optB88-vdW//r2SCAN+rVV10 run on clean TiN(100) surface, reaction Ru(tmm)(CO)3 → Ru(tmm)(CO)2* + CO* (Ru(tmm)(CO)3 = tricarbonyl(trimethylenemethane)ruthenium) at a full inhibitor layer of 1-octanethiol (bound by OctSH → C8H17S* + ½ H2; 5.6 per nm²), lateral cell area: 1.78 nm² (remark: not checked against measurements; from a constrained structure, not a true saddle) finished: saddle-point energy relative to the isolated reactants = 6.40 eV, activation barrier from the adsorbed state = 6.82 eV, shift of the transition-state energy by the inhibitor, inhibited less uninhibited surface, each at its best site = 6.97 eV
optB88-vdW//r2SCAN+rVV10 run on bare tungsten(110), reaction HfI4 → HfI3* + I* at a full inhibitor layer of aniline (bound by aniline → C6H6N* + ½ H2; 2.7 per nm²), less one molecule per cell,, lateral cell area: 1.48 nm² (remark: not checked against measurements) finished: saddle-point energy relative to the isolated reactants = -1.59 eV, activation barrier from the adsorbed state = 0.67 eV, shift of the transition-state energy by the inhibitor, inhibited less uninhibited surface, each at its best site = 2.88 eV
optB88-vdW//r2SCAN+rVV10 run on bare copper(111), reaction Hf(NMe2)4 → C8H23HfN4* + H* (by C-H scission; Hf(NMe2)4 = tetrakis(dimethylamido)hafnium) at a full inhibitor layer of octylphosphonic acid (bound by OctPO3H2 → PC8H18O3* + ½ H2; 5.4 per nm²), less one molecule per cell,, lateral cell area: 1.48 nm² (remark: not checked against measurements; from a constrained structure, not a true saddle; the inhibitors move aside, over an unknown barrier; the reference layer relaxed to a lower form) finished: saddle-point energy relative to the isolated reactants = 4.21 eV, activation barrier from the adsorbed state = 4.92 eV
optB88-vdW//r2SCAN+rVV10 run on bare ruthenium(0001), reaction [C4H11O3Si]* + HfCl4 → Cl* + [C4H11O3Si]HfCl3* at a full inhibitor layer of butyltrihydroxysilane (bound by Si(nBu)(OH)3 → SiC4H11O3* + ½ H2; 5.1 per nm²), less one molecule per cell,, lateral cell area: 1.57 nm² (remark: not checked against measurements; a higher saddle may lie on the way; the reference layer relaxed to a lower form; the top may be a constrained point on the way into the layer) finished: saddle-point energy relative to the isolated reactants = 0.14 eV
HSE06-D3(BJ)//r2SCAN+rVV10 run on amorphous HfO2 with 6.7 OH per 100 Å² of surface, reaction Hf(NEtMe)4 → HfC12H32N4(H)* (in which the surface's O-H bond parts, with what it took from the surface in brackets; Hf(NEtMe)4 = tetrakis(ethylmethylamido)hafnium) at a full inhibitor layer of ethanol (bound by EtOH + OH* → C2H5O* + H2O; 5.9 per nm²), less one molecule per cell,, lateral cell area: 1.19 nm² (remark: not checked against measurements; an unconfirmed saddle; one patch of a glass that a learned potential made) finished: saddle-point energy relative to the isolated reactants = -0.31 eV, shift of the transition-state energy by the inhibitor, inhibited less uninhibited surface, each at its best site = 1.44 eV
rev-vdW-DF2//r2SCAN+rVV10 run on amorphous Al2O3 with 7.2 OH per 100 Å² of surface, reaction [C8H19O3P]* + Mo(CO)6 → [C8H19O3P]Mo(CO)5* + CO at a full inhibitor layer of octylphosphonic acid (bound by OctPO3H2 → OctPO3H2*; 4.5 per nm²), lateral cell area: 1.11 nm² (remark: not checked against measurements; from a constrained structure, not a true saddle; one patch of a glass that a learned potential made; the reference layer relaxed to a lower form; the slab has a lower form) finished: saddle-point energy relative to the isolated reactants = 4.96 eV, activation barrier from the adsorbed state = 5.40 eV
r2SCAN+rVV10 run on amorphous SiO2 with 4.1 OH per nm², reaction O-[C6H15Si]* + Ru(EtCp)2 → O-Ru(EtCp)* + [C6H15Si]EtCp (Ru(EtCp)2 = bis(ethylcyclopentadienyl)ruthenium) at a full inhibitor layer of (tert-butyl)(dimethylamino)dimethylsilane (bound by SiMe2(tBu)(NMe2) + H* → SiC6H15* + C2H7N; 2.1 per nm²), 1.45 nm² cell (remark: not checked against measurements; from a constrained structure, not a true saddle; one patch of a glass that a learned potential made; the slab has a lower form) finished: saddle-point energy relative to the isolated reactants = 5.31 eV, activation barrier from the adsorbed state = 6.12 eV
optB88-vdW//r2SCAN+rVV10 run on unpassivated (010)-oriented NiSi (Pnma axes, with b the smallest lattice constant), reaction MoO2Cl2 → MoOCl2* + O* at a full inhibitor layer of aniline (bound by aniline → C6H6N* + H*; 2.7 per nm²), less one molecule per cell,, lateral cell area: 1.13 nm² (remark: not checked against measurements; the slab has a lower form) finished: saddle-point energy relative to the isolated reactants = -1.91 eV, activation barrier from the adsorbed state = 0.62 eV, shift of the transition-state energy by the inhibitor, inhibited less uninhibited surface, each at its best site = -0.38 eV, reaction energy from the separated reactants to the adsorbed products = -2.13 eV